First-principles data

Q: What does r²SCAN+rVV10 on r²SCAN geometries give for cleavage on the (210) plane of Mo [Im-3m] (cut between atomic planes 0.70 Å apart) (remark: not checked against measurements; r2SCAN probably overstates the clean faces' magnetism)?
A: The Griffith work of fracture after relaxation in a 1×1 in-plane cell (both fracture surfaces together) is 7.41 J/m2, the unrelaxed work of separation (both surfaces combined) is 7.95 J/m2 and the rigid-block cohesive strength estimated at the separation of maximum traction in r2SCAN is 43.0 GPa.

Q: What does r²SCAN+rVV10 on r²SCAN geometries give for cleavage on the (0001) plane of Zr [P63/mmc] (cut between atomic planes 2.58 Å apart) (remark: not checked against measurements; r2SCAN probably overstates the clean faces' magnetism)?
A: The Griffith work of fracture after relaxation in a 1×1 in-plane cell (both fracture surfaces together) is 3.79 J/m2, the unrelaxed work of separation (both surfaces combined) is 3.90 J/m2 and the rigid-block cohesive strength estimated at the separation of maximum traction in r2SCAN is 19.2 GPa.

Task: estimate the RPBE on rescaled r²SCAN geometries result for decohesion at a (111) layer of niobium atoms substituting for iridium in iridium [No. 225] (3.91 Nb atoms/nm² (1 per 4 primitive surface cells), charge-neutral supercell, cleaved between atomic layers 2.22 Å apart) (remark: not checked against measurements).
Answer: Griffith work of fracture after relaxation (both fracture surfaces together) 4.34 J/m2

Q: What does r2SCAN meta-GGA give for brittle cleavage parallel to the (111) crystallographic plane of tungsten silicide [No. 139] (C11b, Si termination on both faces, layer spacing 0.37 Å at the cleavage plane) (remark: not checked against measurements)?
A: The Griffith work of fracture after relaxation in a 1×1 in-plane cell (both fracture surfaces together) is 5.08 J/m2, the unrelaxed work of separation (both surfaces combined) is 5.68 J/m2, the maximum traction under rigid separation is 41.3 GPa, the crack opening at the maximum of the traction–separation curve is 0.6 angstrom and the unrelaxed cleavage energy per broken bond is 0.82 eV.

Task: estimate the RPBE on rescaled r²SCAN geometries result for brittle cleavage parallel to the (100) crystallographic plane of nickel monosilicide [No. 62] (MnP prototype, lattice b < a < c, step-terminated cut, 6.49 × 6.49 Å cell, cell angle 118°) (remark: not checked against measurements; may depend on the slab's thickness).
Answer: work of cleavage into two relaxed surfaces with the energetically most favourable structure found at the r2SCAN level 3.57 J/m2

Q: What does r2SCAN meta-GGA give for brittle cleavage parallel to the (11-20) crystallographic plane of Ti2AlC [No. 194] (MAX-phase structure, cut between atomic planes 1.53 Å apart, with Ti, Al and C outermost on both sides) (remark: not checked against measurements; may depend on the slab's thickness; r2SCAN probably overstates the clean faces' magnetism)?
A: The Griffith work of fracture after relaxation in a 1×1 in-plane cell (both fracture surfaces together) is 5.01 J/m2.

Q: What does r²SCAN+rVV10 on r²SCAN geometries give for cleavage on the (111) plane of SrO [Fm-3m] (cut between atomic planes 1.49 Å apart, with Sr outermost on one side and O on the other) (remark: not checked against measurements; may depend on the slab's thickness)?
A: The Griffith work of fracture after relaxation in a 1×1 in-plane cell (both fracture surfaces together) is 7.14 J/m2 and the unrelaxed work of separation (both surfaces combined) is 8.15 J/m2.

Task: estimate the r²SCAN+rVV10 on r²SCAN geometries result for decohesion at a (111) layer of cadmium atoms substituting for rhodium in metallic rhodium [No. 225] (4.0 Cd atoms/nm² (1 per 4 primitive surface cells), charge-neutral supercell, cleaved between atomic layers 2.19 Å apart) (remark: not checked against measurements; r2SCAN probably overstates the clean faces' magnetism).
Answer: Griffith work of fracture after relaxation (both fracture surfaces together) 4.54 J/m2

Q: What does PBEsol on rescaled r²SCAN geometries give for brittle cleavage parallel to the (100) crystallographic plane of dititanium nitride [No. 136] (anti-rutile-type structure, cut between atomic planes 0.46 Å apart, with Ti outermost on both sides) (remark: not checked against measurements; may be of another magnetic state)?
A: The Griffith work of fracture after relaxation in a 1×1 in-plane cell (both fracture surfaces together) is 6.22 J/m2, the unrelaxed work of separation (both surfaces combined) is 7.00 J/m2 and the rigid-block cohesive strength estimated at the separation of maximum traction in r2SCAN is 38.3 GPa.

Task: estimate the PBEsol on rescaled r²SCAN geometries result for brittle cleavage parallel to the (101) crystallographic plane of zirconium trialuminide [No. 139] (Strukturbericht D0₂₃, split between atomic layers 0.49 Å apart, Al outer layer on both fracture surfaces) (remark: not checked against measurements).
Answer: Griffith work of fracture after relaxation in a 1×1 in-plane cell (both fracture surfaces together) 3.81 J/m2, unrelaxed work of separation (both surfaces combined) 4.00 J/m2 and rigid-block cohesive strength estimated at the separation of maximum traction in r2SCAN 24.2 GPa

Task: estimate the r2SCAN meta-GGA result for brittle cleavage parallel to the (111) crystallographic plane of boron nitride [No. 216] (cleaved between atomic layers 1.56 Å apart, one surface B-terminated and the other N-terminated) (remark: not checked against measurements; may depend on the slab's thickness; the slab has begun to turn into another phase).
Answer: Griffith work of fracture after relaxation in a 1×1 in-plane cell (both fracture surfaces together) 11.41 J/m2

Task: estimate the r²SCAN+rVV10 on r²SCAN geometries result for brittle cleavage parallel to the (111) crystallographic plane of aluminium phosphide [No. 216] (cleaved along a stepped path, lateral cell parameters 7.74 Å, 7.74 Å and 60°) (remark: not checked against measurements; may depend on the slab's thickness).
Answer: work of cleavage into two relaxed surfaces with the energetically most favourable structure found at the r2SCAN level 2.67 J/m2